## orthorhombic Cl3 F1 K2 V1 [#71], in the ferromagnetic phase
HSE12s results
calculated electronic band gap: 4.16 eV

## rhombohedral Ag2 F3 [#167], R3̄c starting geometry
HISS results
remark: doubtful: the run may have ended in a false, metastable or unconverged electronic or spin state
calculated electronic band gap: 0.00 eV